Computed values

Compound	Case	Functional	Distance between the B and Cl atoms that become bonded in the reaction [Å]	Mayer bond order of the B–Cl bond formed in the reaction
ligand-exchange intermediate for TaH(CH$_{3}$)$_{3}$Cl(g) + BH$_{3}$(g) → TaH$_{2}$(CH$_{3}$)$_{3}$(g) + BH$_{2}$Cl(g)	2S+1 = 1, both reactant-side and product-side bonds present	ωB97X-D3(BJ)	1.89	0.87